When the (100) surface of tetragonal CeRuSi3 in I4mm, no. 107 (8.3-Å-thick slab) is calculated with HSE06, the electron work function is 4.2 eV.
When Pd replacing Pt in hexagonal Pt3In2 in P63/mmc, no. 194 (1 out of 24) is calculated with PET-OMat-S (machine-learned potential), the substitutional energy is -0.1 eV.
We ran r2SCAN+D3(BJ) on a neutral S-on-Cl antisite defect in monoclinic AlSCl in P21/m, no. 11 (supercell size: 48 atoms, reference: pure elements) and found that its ΔE_f is 2.8 eV.
We ran TM on Os replacing Fe in tetragonal FePd5Au2 in I4/mmm, no. 139 (1 out of 4) (remark: doubtful: it includes the strain energy of another functional's geometry) and found that its substitutional energy is 1.8 eV.
When a sheet of Hf2Se3Te in Pm (2 layers) is calculated with rVV10, the electron affinity (EA) is 5.0 eV.
We ran r2SCAN on Ta replacing Re in cubic Ba2CoReO6 in Fm-3m, no. 225 (1 out of 4) (remark: not the ground state) and found that its total spin magnetic moment of the cell is 10 Bohr magnetons and its largest on-site spin moment is 2.596 Bohr magnetons.
When a (110) slab of Ca2YZn3 (thickness: approx. 8 Å) is calculated with PBEsol, the calculated band gap is 0.0 eV.
When hexagonal Ti4CuGaN2 in P-6m2, no. 187 is calculated with PET-OMat-S (machine-learned potential), the atomic volume is 13 Å³ per atom.